[PBEsol at r2SCAN's lattice] ZB gallium arsenide, substitutional P on the Ga site (PGa), Td configuration in charge state +2: mean bond length d_P–As from the defect P to its 4 nearest As atoms (64-atom host supercell, 1×1×1 k-mesh) = 2.393 Å